First-principles data

Within r2SCAN+rVV10, the reaction C11H19O2* + H* → Hthd at a full inhibitor layer of 2,2,6,6-tetramethyl-3,5-heptanedione (enol) (bound by Hthd + OH* → C11H19O2* + H2O; 1.8 per nm²) on amorphous Al2O3 with 7.2 OH/nm² (simulation cell cross-section 1.11 nm²) (remark: crowded by its periodic images; one patch of a glass that a learned potential made; the slab has a lower form) is found to have a q_Bader of the reacting Al atom at the transition state of 2.58 e and a q_Bader of the reacting H atom at the transition state of 0.63 e.